Computed values

Formula; Method; Remark; log10(k_f/s⁻¹) at 200 °C; log10(k_f/s⁻¹) at 300 °C; log10(k_f/s⁻¹) at 400 °C; log10(k_rev/s⁻¹) at 300 °C, per site at unit coverages
the reaction HfHNCl* → HfNCl* + H* on Hf/N-terminated HfN(100); harmonic transition-state theory on RPBE//rev-vdW-DF2; the program warned about an electronic state; 2.0; 4.1; 5.5; 8.3